An Al_{Si}-Mg_{Si} pair in beta-Si3N4 [P63/m, no. 176] (charge 0, spin 1/2, about C1 symmetry, nucleus: Mg with 4 N at 1.91 to 2.05 Å, part of the defect, 2.05 Å from the atom with the most spin) was studied in r2SCAN on HSE06 geometries, where its CQ(²⁵Mg) equals -16.7 MHz and its net spin within the atom's Voronoi cell equals -0.004 electrons.